First-principles data

| Crystal | Space group | System | Method | Remark | Formation energy [eV] |
|---|---|---|---|---|---|
| HfTi7N4 | Imm2 | neutral N vacancy (site 3 of 3), 36-atom cell, from the pure elements | PBEsol | - | 4.6 |
| M'-LuO4Ta | P2/c | neutral O interstitial (O_i), 24-atom supercell, referenced to the pure elements | r²SCAN | - | 1.5 |
| Ca2I6Pb | P-31m | neutral I interstitial (I_i), 27-atom supercell, referenced to the pure elements | TM | doubtful: it includes the strain energy of another functional's geometry | 1.4 |
| Ag3GeMg4 | R-3m | neutral vacancy on the Ag sublattice (VAg) (14-fold site), 32-atom supercell, referenced to the pure elements | PBEsol | - | 0.5 |
| AgPd3Ti2 | P4/mmm | neutral vacancy on the Pd sublattice (VPd) (next to 4 Ag, 4 Pd and 4 Ti), 24-atom supercell, referenced to the pure elements | PBEsol | - | 2.0 |
| B2Mn2Zr | I4/mmm | neutral B interstitial (B_i), 25-atom supercell, referenced to the pure elements | PET-OMat-S (machine-learned potential) | - | 1.5 |
| Bi2FeSc3Zr3 | P-62m | neutral vacancy on the Sc sublattice (VSc), 27-atom supercell, referenced to the pure elements | PBEsol | - | 2.1 |
| Br5CdCs3 | I4/mcm | neutral vacancy on the Cs sublattice (VCs) (11-fold site), 36-atom supercell, referenced to the pure elements | PBEsol | - | 4.6 |
| Pb7Se3Te4 | P1 | neutral vacancy on the Te sublattice (VTe) (site 1 of 4), 42-atom supercell, referenced to the pure elements | PBEsol | doubtful: it relaxed to a cell whose proportions differ from the given one's by over 8% | 2.0 |
| CuHf5Sb3 | P63/mcm | neutral vacancy on the Hf sublattice (VHf) (7-fold site), 36-atom supercell, referenced to the pure elements | r2SCAN+D3(BJ)-ATM | doubtful: it includes the strain energy of another functional's geometry | 1.8 |
| HgTe3Zn2 | Pm | neutral Te interstitial (Te_i), 24-atom supercell, referenced to the pure elements | r2SCAN+D3(BJ)-ATM+SOC | - | 2.5 |
| MgInAlO4 | Cm | neutral O interstitial, 28-atom cell, from the pure elements | LAK | doubtful: it includes the strain energy of another functional's geometry | 1.4 |
| InB3N4 | P3m1 | neutral B vacancy (site 2 of 3), 32-atom cell, from the pure elements | PBEsol | - | 6.2 |
| IrRhZnSi | F-43m | neutral Si-on-Ir antisite, 64-atom cell, from the pure elements | PBEsol | doubtful | 2.3 |
| NbTa3W8 | P3m1 | neutral vacancy on the Ta sublattice (VTa) (next to 1 Nb and 7 W), 36-atom supercell, referenced to the pure elements | SevenNet-0 (machine-learned potential) | - | 3.0 |
| Al3AsPSb | C222 | neutral P on the As site (PAs), 72-atom supercell, referenced to the pure elements | SevenNet-l3i5 (machine-learned potential) | - | -0.2 |
| Ba4CaO12Sn3 | Im-3m | neutral interstitial C (C_i), 40-atom supercell, referenced to the pure elements | HSE06 | doubtful: it includes the strain energy of another functional's geometry | -8.5 |
| AgCoCu | C2/m | neutral vacancy on the Co sublattice (VCo), 36-atom supercell, referenced to the pure elements | HSE06 | doubtful: it includes the strain energy of another functional's geometry | 0.2 |
| GeW3 | Pm-3n | neutral interstitial C (C_i), tungsten-rich, 32 atoms/cell | HSE06 | doubtful: it includes the strain energy of another functional's geometry | 3.9 |
| Ca3Ge4Pt2Rh2 | Immm | neutral vacancy on the Ca sublattice (VCa) (12-fold site), 33-atom supercell, referenced to the pure elements | r2SCAN+D3(BJ)-ATM | doubtful: it includes the strain energy of another functional's geometry | 3.8 |
| AlCd3InO6 | R3m | neutral vacancy on the Cd sublattice (VCd) (site 3 of 3), 33-atom supercell, referenced to the pure elements | PBEsol | - | 5.1 |
| LuNbO8Si2 | I-4 | neutral vacancy on the Nb sublattice (VNb), 48-atom supercell, referenced to the pure elements | LDA | doubtful: it includes the strain energy of another functional's geometry | 17.2 |
| BaCa3Se4 | P63/mmc | neutral Ca interstitial (Ca_i), 48-atom supercell, referenced to the pure elements | LDA | doubtful: it includes the strain energy of another functional's geometry | 2.6 |
| Mo5Nb3 | Im-3m | neutral vacancy on the Mo sublattice (VMo) (next to 2 Mo and 6 Nb), niobium-rich, 32 atoms/cell | PET-OMat-S (machine-learned potential) | - | 2.9 |